## L12 ZrAl₃, Zr_Al⁰, Al-rich limit, 32-atom supercell
SevenNet-0 (machine-learned potential) results
E_form: 2.67 eV

## Cd₂SnSe₂S₂ (P1)
PET-OMAD-S (machine-learned potential) results
shear sound speed (polycrystalline): 1.723 km/s
Debye temperature from elastic constants: 192.3 K